Crystal  Case  Method  Remark  Result
amorphous SiO$_2$ layer between (0001)-oriented ruthenium electrodes with an additional 1.1 oxygen atoms per square nanometre  O atom (bonded to 2 Si at 1.62 to 1.67 Å with an angle of 127°; 2.6 Å from the defect's centre; 4.1 Å into the amorphous SiO2 from the electrode's outer plane) at an O vacancy (3.8 Å into the amorphous SiO2 from the electrode's outer plane) in a stack  r²SCAN ΔSCF  atoms' shifts narrowly missed their lab check; one small model of the interface; the shift's zero is unsure by a few tenths of an eV  O 1s core-level shift relative to the mean binding energy 3 to 5.5 Å from the metal in defect-free amorphous SiO$_2$ 0.04 eV
hydroxylated monoclinic HfO2(-111), with 2.3 terminal OH and 2.3 bridging OH per nm²  O atom (in C4H10O3P; bonded to H and P; donating an H bond to O) of reacted BuPO3H2 (split into C4H10O3P (on Hf) and H (on O)), coverage 0.76 per nm²  HSE06 ΔSCF on r²SCAN+rVV10 geometries  not checked against measurements; other products may be lower  core-level O 1s binding-energy shift (relative to O bonded to H and P in gaseous BuPO3H2) -1.66 eV